Computed values

| compound | symmetry | system | method | remark | result |
|---|---|---|---|---|---|
| Ag₄MgPd₄ | I4/mmm, No. 139 | - | DFT-PBEsol | - | ΔHf -0.19 eV per atom |
| AgCl₆K₂Rh | Fm-3m, No. 225 | - | PET-OMAD-S (machine-learned potential) | - | bulk modulus 39 GPa |
| Co3Pt4Cu5 | P3m1 | on the lattice of Co3Ag4Cu5 | r2SCAN+rVV10 | - | N(E) within ~0.4 eV of EF 0.674 states/eV per atom; spin polarization near EF -30.55 %; maximum site-projected spin moment 2.127 Bohr magnetons |
| CaMnCl6 | R-3 | - | DFT (LDA) | - | net magnetization 0.38 μB/atom |
| C₄OSn₅ | R-3m, No. 166 | - | SOGGA | - | ΔHf 0.70 eV per atom |
| Hf3ScP4 | P3m1 | - | BEEF-vdW | - | calculated band-gap energy 0.00 eV |
| AlCuPtRu | F-43m, No. 216 | - | DFT (r2SCAN) | doubtful; without LO-TO splitting | highest Γ-point phonon frequency 250 1/cm |
| CrN₄NbTi₂ | C2/m, No. 12 | - | MACE-MPA-0 (machine-learned potential) | - | ΔHf -1.23 eV per atom |
| FeNSc₃ | Pm-3m, No. 221 | - | PET-OMat-S (machine-learned potential) | - | longitudinal acoustic velocity (polycrystalline average) 6.559 km/s; S-wave velocity of the polycrystalline material 3.852 km/s; θD from the mean sound velocity 496.3 K |
| AlCrPt₂ | P4/mmm, No. 123 | - | hybrid DFT (HSE06) | - | ΔHf -0.85 eV per atom |
| Ba2GdSbO6 | Fm-3m | - | PBEsol+SOC | doubtful | hole effective mass (harmonic mean over directions) 1.242 m0 |
| C₃Ge₃Si₄ | R3m, No. 160 | - | DFT-PBEsol | doubtful | N(E) within ~0.2 eV of EF 0.172 states/eV per atom |